First-principles data

crystal & symmetry & system & theory & remark & result \\
\hline
AgPd & Pmmn & - & GGA-PBEsol & - & λ$_{ep}$ 0.158; electron MFP at 300 K 23.55 nm \\
Au$_3$Br$_6$CsRb$_2$ & C2/m & - & r²SCAN & without LO-TO splitting & highest phonon wavenumber at q = 0 (without LO–TO splitting) 246 cm^-1 \\
Al$_3$Ti$_4$ & P6/mmm & sheared by +4.5% between the [1-100] and [0001] axes & GGA-PBEsol & - & DOS near E$_F$ (about ±0.2 eV) 0.608 states/eV per atom; energy difference ΔE with respect to the unstrained lattice 9.204 meV/atom; shearing stress (τ) 4.070 GPa \\
Ac$_4$Cl$_4$SSe$_3$ & P-43m & - & EV93 & - & mean electronic dielectric constant ε$_∞$ 4.529; directionally averaged long-wavelength refractive index 2.128; refractive index difference n$_e$ − n$_o$ 0.000 \\
stannite Cu$_2$MnSe$_4$Sn & - & +2% biaxial strain parallel to (001), zero out-of-plane strain & CHGNet 0.3.0 (machine-learned potential) & without LO-TO splitting & highest phonon wavenumber at q = 0 (without LO–TO splitting) 164 cm^-1 \\
Cd$_2$STe$_2$Zn & Imm2 & - & r²SCAN & - & lattice parameter a 4.332 Å; unit-cell edge length b 4.398 Å; lattice parameter c 18.53 Å; crystallographic density D$_x$ 5.432 g cm⁻³; average nearest-neighbour interatomic distance 2.621 Å \\
Al4SiGe3P4 & Cm & - & GGA-PBEsol & doubtful & static ε$_r$ 12.7 \\
RuV$_4$W & P4/mmm & - & HSE06 & - & V/N 13.4 A^3/atom \\